First-principles data

Crystal	Case	Theory	Remark	Quadrupole coupling C_Q of ⁶⁷Zn [MHz]
amorphous InGaZnO4 of low density (5.53 g/cm³)	Zn atom (bonded to 4 O; 3.60 Å from the defect) at an O vacancy (charge +2; the missing O was bonded to 3 In and 1 Ga; nearest metals Ga at 2.1 Å, In at 2.4 Å, In at 2.4 Å, In at 2.6 Å and In at 3.1 Å)	HSE06 on r2SCAN geometries	such values missed their lab check; a learned potential made the glass	13.8